First-principles data

- ordered Al0.5Ga0.5 in Cmcm: WC cell volume per atom 18 Å3/atom
- Mn2N in Pbcn, FM: GGA-PBEsol cell volume per atom 9 Å3/atom